Computed values

## Cu2PbS2Se (Imm2, orthorhombic)
MN12-SX results
calculated VBM–CBM gap: 0.0 eV